crystal; symmetry; case; functional; remark; result
InSb₂S₄Cl; C2/m, monoclinic; Sb-site Sn, site 4i at 0.45 0 0.22; DD-RSH-CAM; further charges may be stable; "E(+1/-1) - E_VBM 0.73 eV; E_CBM - E(+1/-1) 1.58 eV"
monoclinic ZrO2; P21/c; Nb on Zr's site next to Si on Zr's site; hybrid DFT (HSE06); -; "E(+2/+1) - E_VBM 0.60 eV; E_CBM - E(+2/+1) 4.61 eV; E(+1/0) - E_VBM 4.05 eV; donor ionization energy (+1/0) 1.16 eV; acceptor ionization energy (0/-1) 4.42 eV; E_CBM - E(0/-1) 0.79 eV"
Bi₂BaO₆; P3̄1m, trigonal; O vacancy; hybrid DFT (HSE06); -; "E(+2/+1) - E_VBM 1.84 eV; E_CBM - E(+2/+1) 0.98 eV; E(+1/0) - E_VBM 2.14 eV; donor ionization energy (+1/0) 0.68 eV; acceptor ionization energy (0/-1) 2.61 eV; E_CBM - E(0/-1) 0.21 eV"
Na₃SbO₃; I4̄3m, cubic; O vacancy; hybrid DFT (HSE06); further charges may be stable; "E(+2/+1) - E_VBM 0.54 eV; E_CBM - E(+2/+1) 3.54 eV; E(+1/0) - E_VBM 1.85 eV; donor ionization energy (+1/0) 2.23 eV"